Calculated properties

When a freestanding sheet of Zn2In2O5 (lattice parameters set to Cd2In2O5 values) is calculated with GGA-PBEsol, the conduction band minimum below the vacuum level is 6.40 eV. We ran optB88-vdW on a sheet of HfSiTe and found that its softest optical mode frequency at q = 0 (negative if unstable) is 54.47 1/cm. When a freestanding sheet of ScAsSe2Te (lattice parameters set to ScSbSe2Te values) is calculated with HSE06+D3(BJ), the computed minimum direct band gap is 0.593 eV. When Sr2PbZrO6 [Fm-3m] (at 7.5 GPa) is calculated with SCAN, the directional harmonic mean hole mass ⟨1/mh*⟩⁻¹ is 1.254 m_0. We ran PET-OMat-S (machine-learned potential) on KCrO2 (potassium chromite) [#12] ((100) plane strained biaxially by -1%) and found that its strain energy Es is 1.721 meV/atom and its ⟨σ∥⟩ (tension positive) is -2.199 GPa. When BiFeO3 (bismuth iron oxide) [#161] ((0001) plane strained biaxially by -1.5%) is calculated with GGA-PBEsol (remark: not the ground state), the lattice constant a is 5.372 Å, the c is 13.59 Å, the ρ_calc is 9.178 g cm⁻³, the average nearest-neighbor distance is 2.014 Å, the minimum distance from Fe to its nearest neighbors is 1.927 Å and the maximum first-shell Fe–neighbour separation r_max is 1.967 Å. As measured, unstrained BiFeO3 (R3c) has a density of 8.37 g/cm³. As measured, unstrained BiFeO3 (rhombohedrally distorted perovskite R3c) has a = 5.58, c = 13.9 Å. When Mo3Ag [#221] (lattice parameters set to Mo3Ni values) is calculated with LDA, the near-Fermi-level density of states (DOS, window half-width ≈ 0.2 eV) is 0.541 states/eV per atom and the mean Fermi speed is 7.048 10⁵ m/s. We ran RPBE on double perovskite Ba2CoMoO6 and found that its formation energy is -2.03 eV per atom. We ran rev-vdW-DF2 on a freestanding sheet of CdPb3O4 (+1.6% in-plane biaxial strain) (remark: doubtful) and found that its IP is 4.39 eV. We ran GGA-PBEsol on AuGa3 [Amm2] and found that its maximum first-shell Ga–neighbour separation r_max is 3.055 Å. We ran PBEsol+D3 on 2H-SiC [P63mc] (+1.2% uniaxial strain along [1-100]) and found that its computed energy band gap is 2.12 eV. Experiment gives unstrained SiC (2H, P63mc) a band gap of 3.2 eV. When TiSi (titanium monosilicide) [#65] (uniaxial strain ε = +2% along [001]) is calculated with GGA-PBEsol, the maximum first-shell Ti–neighbour separation r_max is 2.821 Å and the strain averaged over the two transverse directions is -0.704 %. When MoCrC2 [#194] ((0001) plane strained biaxially by -0.5%) is calculated with PET-OMat-S (machine-learned potential), the strain energy Es is 0.951 meV/atom and the ⟨σ∥⟩ (tension positive) is -3.269 GPa. We ran GGA-PBE on Fe4C [#215] (remark: doubtful) and found that its near-Fermi-level density of states (DOS, window half-width ≈ 0.2 eV) is 0.981 states/eV per atom. When ordered PbHf0.5Zr0.5O3 [#123] is calculated with GGA-PBEsol, the lattice constant a is 4.125 Å, the c is 8.252 Å, the ρ_calc is 9.227 g cm⁻³, the average nearest-neighbor distance is 2.228 Å, the minimum distance from Pb to its nearest neighbors is 2.909 Å and the maximum first-shell Pb–neighbour separation r_max is 2.925 Å. When TiTa2CN2 [#187] is calculated with r²SCAN, the near-Fermi-level density of states (DOS, window half-width ≈ 0.2 eV) is 0.342 states/eV per atom, the electron spin polarization in an energy window around EF is -4.21 % and the maximum local spin moment is 0.732 μ_B.